Calculated properties

Formula & System & Method & Remark & O 1s BE shift (initial state only) vs. mean O BE of the defect-free film [eV] & Defect-induced initial-state shift in the O 1s binding energy of the same atom [eV] \\
\hline
a-Ga-Zn-O (cation ratio Ga:Zn = 2:1) & O atom (of a hydroxyl; neighbours Zn at 1.98 Å (which has 3 O), Zn at 2.00 Å (4 O); H at 0.977 Å; 0.98 Å from the defect) at interstitial H (charge -1; as a hydroxyl; nearest metals Zn at 2.2 Å, Zn at 2.5 Å, Ga at 2.5 Å, Ga at 2.7 Å and Ga at 2.7 Å) & DFT-r2SCAN & not checked against measurements; a learned potential made the glass; the structure isn't a minimum in HSE06; metals trap two of the electrons; includes a lasting rearrangement of the glass; without the cell's charged background, about 0.2 eV higher per unit of positive charge; with the core hole its sign may differ & -0.07 & 0.32 \\